First-principles data

Ru(0001)-adsorbed Si(CH₃)₂(N(C(CH₃)(NCH₃))(CH₃)) / RPBE//rev-vdW-DF2 (remark: the same calculation in rev-vdW-DF2 missed its lab check) / formation energy with CH₄(g), NH₃(g), SiH₄(g) and H₂(g) as reference species: 5.42 eV
F on O's site in amorphous In-Ga oxide (In:Ga = 2:1), at an O site originally bonded to Ga at 1.86 Å, Ga at 1.94 Å, In at 2.26 Å, Fermi level at the conduction band minimum, against ½F2 and ½O2 / r2SCAN meta-GGA (remark: a learned potential made the glass; not checked against measurements; one site in one model) / defect formation energy, q = +1: -1.17 eV
H₂ as a molecular interstitial in an amorphous oxide with cation composition In:Zn = 5:1, mean over sites beside voids, Fermi level at the conduction band minimum, against H2 gas / HSE06 (relaxed in HSE06) (remark: a learned potential made the glass; not checked against measurements) / energy of formation at charge 0 with H₂ remaining intact: 0.24 eV
CCNC* on Al/Co-terminated CoAl(110) / r²SCAN+rVV10//rev-vdW-DF2 (remark: the same calculation in rev-vdW-DF2 missed its lab check; the slab's lower magnetic state isn't used) / ΔEf (vs. CH₄(g), NH₃(g), H₂(g)): 6.11 eV